* RuHfPb2O6 (C2/m): SevenNet-0 (machine-learned potential) softest optical mode frequency at q = 0 (negative if unstable) 22.71 cm-1
* WZrSi4 (F222): PET-MAD-S 1.6 (machine-learned potential) softest optical mode frequency at q = 0 (negative if unstable) 148.7 cm-1
* AlMo (Cmmm), +3% axial strain in the [100] direction: DFT-PBEsol softest optical mode frequency at q = 0 (negative if unstable) 104.1 cm-1
* TiSiO4 (P2): r2SCAN+D3(BJ) softest optical mode frequency at q = 0 (negative if unstable) 41.53 cm-1
* NbWO4 (Cmmm), (001) plane strained biaxially by +3%: DFT-PBEsol softest optical mode frequency at q = 0 (negative if unstable) 154.5 cm-1
* PdPtSi (F-43m), [001] axis strained by +3%, remaining dimensions unchanged: rev-vdW-DF2 (remark: doubtful: differences from other cells or methods may come from unequal k-meshes, smearings or other settings) softest optical mode frequency at q = 0 (negative if unstable) 151.3 cm-1
* SbGa2PAs2 (Cm): PET-OMAD-S (machine-learned potential) softest optical mode frequency at q = 0 (negative if unstable) 41.10 cm-1
* Li3Mg3Ag2 (Amm2): PET-OMat-S (machine-learned potential) softest optical mode frequency at q = 0 (negative if unstable) 62.31 cm-1